DFT results

Crystal & Space group & Case & Method & Remark & Result \\
\hline
wurtzite AlN & P6$_{3}$mc & C incorporated on the N sublattice complexed with C incorporated on the N sublattice, charge +3, spin 1/2, about Cs symmetry, nucleus: Al with 3 N at 1.81 to 2.19 Å, 2 C at 1.93 to 2.24 Å and 2 Al at 2.61 Å, 2.24 Å from the atom with the most spin & r2SCAN on HSE06 geometries & the sign means little, as η is near 1 & ²⁷Al C$_{Q}$ -19.1 MHz \\
alpha-Al2O3 & R-3c & Y on Al's site next to Y on Al's site, charge -1, spin 1/2, about C1 symmetry, nucleus: Al with 6 O at 1.79 to 2.05 Å, 4.91 Å from the atom with the most spin & DFT-HSE06 & - & ²⁷Al C$_{Q}$ -12.2 MHz; EFG asymmetry parameter η 0.16; Voronoi atomic spin population ρ 0.009 electrons; atomic s spin population ρ$_{s}$ (PAW sphere) 0.005 electrons; p-orbital spin population in the atom's PAW sphere 0.004 electrons; integrated d spin density inside the atomic PAW sphere 0.001 electrons \\